Formula	Case	Functional	Remark	Shortest lattice parameter of the pseudocubic cell [Å]	Intermediate pseudocubic lattice constant [Å]	Longest pseudocubic lattice parameter [Å]
monoclinic P21/c Hf0.5Zr0.5O2 doped with 3.12% Te on the cation sites	zero pressure, one Zr16Hf15TeO64 SQS	DFT-PBEsol	not checked against measurements	5.123	5.197	5.299